At the r2SCAN+SOC level, rhombohedral Pt<sub>3</sub>Au<sub>2</sub> (R-3m) (remark: doubtful: it includes the strain energy of another functional's geometry) shows a formation energy per atom of 0.0 eV per atom.
According to DFT (r2SCAN), rhombohedral In<sub>2</sub>Al<sub>3</sub>AsBi<sub>4</sub> (R3m) (remark: without LO-TO splitting) has a maximum zone-center phonon frequency (no LO-TO splitting) of 298 cm-1.
At the DFT (PBEsol) level, Mg2ZnO3 (I4/mmm) (+2.4% uniaxial strain along [110]) shows an E(ε) − E(0) of 3.207 meV per atom and a uniaxial stress (+ tensile, − compressive) of 4.516 GPa.
At the SCAN+rVV10 level, monoclinic BaPb<sub>2</sub>Br<sub>5</sub>Cl (Cm) (remark: doubtful) shows a hole effective mass m<sub>h</sub>* harmonically averaged over directions of 3.387 mₑ.